Computed values

Q: What does PBEsol ΔSCF on r²SCAN+rVV10 geometries give for a C atom (bonded to 3 H and N; one of 2 alike) of intact adsorbed HNMe2 on clean NiAl(110) surface (coverage 1.08 per nm²) (remark: not checked against measurements; the hole is probably overscreened in this small cell)?
A: The core-level C 1s binding-energy shift (relative to C bonded to 3 H and N in gaseous HNMe2, after adding the adsorbate-free surface's work function) is -0.60 eV.

Q: What does one-shot HSE06 on r²SCAN+rVV10 orbitals and geometries give for a free-standing (-111) slab of monoclinic (P21/c) Hf0.5Zr0.5O2 with 6 cation layers (Hf and Zr in alternate planes, bare) (remark: not checked against measurements; the k-mesh can miss a band edge)?
A: The ionization energy averaged over both surfaces is 7.58 eV, the average electron affinity (EA) of the top and bottom surfaces is 2.44 eV and the theoretical band gap E_g (counting any surface states) is 5.15 eV.